SrAg2PbCl6 (R-3), at 3 GPa
functional: r2SCAN meta-GGA
remark: without LO-TO splitting
highest zone-center phonon: 250 cm⁻¹

CuAg (P6/mmm)
functional: r2SCAN meta-GGA
volume: 17 Å³ per atom

AlB6N4P3 (R3m), -1.5% biaxial strain in the (0001) plane
functional: SCAN
density of states within about 0.4 eV of the Fermi level: 0.038 states/eV per atom

HfAuSn (No. 216)
functional: vdW-DF3-opt1
remark: without LO-TO splitting
highest zone-center phonon: 148 cm⁻¹

LaIrPt (No. 74)
functional: r2SCAN+SOC
density of states within about 0.2 eV of the Fermi level: 0.586 states/eV per atom

TiAu₂ (No. 129)
functional: DFT (PBEsol)
formation energy: -0.3 eV per atom

TaGe (I41md), on the lattice of TaP
functional: SCAN
density of states within about 0.2 eV of the Fermi level: 0.737 states/eV per atom
mean Fermi velocity: 2.694 10⁵ m/s

PtPdSe₄ (No. 12), biaxial ε_∥ = +0.75%, (100) plane
functional: HISS
density of states within about 0.2 eV of the Fermi level: 0.197 states/eV per atom

Zr2SnS6 (C2/m)
functional: r2SCAN+rVV10
lowest optical phonon at the zone centre (negative if imaginary): 55.31 cm⁻¹

In₂GaAlP₄ (No. 156), under 6 GPa
functional: DD-r2SCANH
calculated smallest direct gap: 1.920 eV

YAgSe₂ (No. 25)
functional: DFT (PBEsol)
remark: without LO-TO splitting
highest zone-center phonon: 215 cm⁻¹

LiCd₂GaS₄ (No. 121)
functional: HSE06 hybrid DFT
lattice constant a: 5.753 Å
lattice constant c: 11.02 Å
density: 3.912 g/cm³
mean distance to the nearest neighbour: 2.376 Å
longest distance from S to its first shell of neighbours: 2.536 Å

Y₆BiO₁₂ (No. 148)
functional: MACE-MPA-0 (machine-learned potential)
remark: without LO-TO splitting
highest zone-center phonon: 601 cm⁻¹

Ta₂W₂Mo (No. 107), +3% uniaxial deformation along [100], cell otherwise fixed
functional: DFT (PBEsol)
calculated band gap: 0.0 eV

In₂Ga₂PSb₃ (No. 8), under 3 GPa
functional: PET-MAD-S 1.6 (machine-learned potential)
lowest optical phonon at the zone centre (negative if imaginary): 39.20 cm⁻¹

SnSiGe₂ (No. 6), +2% uniaxial deformation along [010], cell otherwise fixed
functional: PBEsol+SOC
density of states within about 0.2 eV of the Fermi level: 0.047 states/eV per atom

TaNi₆Sn (No. 123), with the lattice vectors of TaPt₆Sn
functional: HSE06 hybrid DFT
remark: without LO-TO splitting
highest zone-center phonon: 173 cm⁻¹

Hg₄Zn₂S₃Se₃ (No. 156), biaxial ε_∥ = -0.75%, (0001) plane
functional: revPBE0
calculated band gap: 1.1 eV

Ca₄CdAs (No. 123)
functional: PET-OMat-S (machine-learned potential)
elastic constant C44: 10.03 GPa
Poisson's ratio (Hill average): 0.323

In₃Al₂SbSe₆ (No. 12)
functional: r2SCAN+SOC
remark: doubtful: it includes the strain energy of another functional's geometry
formation energy: -0.5 eV per atom

Hf2TiRu3Fe3Ge3 (Imm2)
functional: r2SCAN meta-GGA
volume: 14 Å³ per atom

CsCl-type FeSi, biaxial ε_∥ = +2%, (111) plane
functional: rev-vdW-DF2
remark: doubtful
mean Fermi velocity: 1.630 10⁵ m/s

Cd₂Sn₂As₂BiSb (No. 5), +2.4% uniaxial deformation along [100], cell otherwise fixed
functional: r2SCAN meta-GGA
remark: without LO-TO splitting
highest zone-center phonon: 195 cm⁻¹

PbZn2HgSe2Te2 (Cm)
functional: HSE06 hybrid DFT
electron effective mass: 0.42 electron masses

ZnO (F-43m), +1.5% uniaxial strain along [001]
functional: TM
calculated band gap: 0.5 eV
experimental value: unstrained ZnO (zinc blende, F-43m): band gap 3.27 eV

Rh₂CdSn₃ (No. 69)
functional: HSE06 hybrid DFT
lowest optical phonon at the zone centre (negative if imaginary): -77.31 cm⁻¹

La₂AgGa₃ (No. 156)
functional: DFT (PBEsol)
volume: 23 Å³ per atom

Si₃C (No. 44), biaxial ε_∥ = -1.5%, (001) plane
functional: r2SCAN meta-GGA
density of states within about 0.2 eV of the Fermi level: 0.123 states/eV per atom
energy relative to the unstrained cell: 5.498 meV/atom
mean in-plane stress, positive in tension: -3.900 GPa

MgAgAs-type TiPtGe, biaxial ε_∥ = +0.8%, (001) plane
functional: AM05
calculated band gap: 0.8 eV

NiCo₂Cd₃ (No. 123)
functional: PET-OMat-S (machine-learned potential)
elastic constant C44: 76.83 GPa
Poisson's ratio (Hill average): 0.387

CoI₃ (No. 148), under 1.5 GPa
functional: r2SCAN+rVV10
lattice constant a: 6.561 Å
lattice constant c: 18.74 Å
density: 6.269 g/cm³
mean distance to the nearest neighbour: 2.575 Å
shortest distance from I to its first shell of neighbours: 2.575 Å
longest distance from I to its first shell of neighbours: 2.581 Å

Co₇Al (No. 225)
functional: DFT (PBEsol)
lowest optical phonon at the zone centre (negative if imaginary): 97.87 cm⁻¹